When KLiBaBr4 (P21/m) is calculated with HSE06, the calculated Eg^dir is 5.33 eV and the calculated band gap including spin-orbit coupling is 5.25 eV. When C22H28MnN4O6 (P-1, #2) is calculated with r2SCAN+rVV10, the second-order elastic constant C11 is 32.5 GPa, the second-order elastic constant C12 is 13.1 GPa, the second-order elastic constant C13 is 25.9 GPa, the second-order elastic constant C22 is 25.7 GPa, the second-order elastic constant C23 is 18.8 GPa and the second-order elastic constant C33 is 66.6 GPa.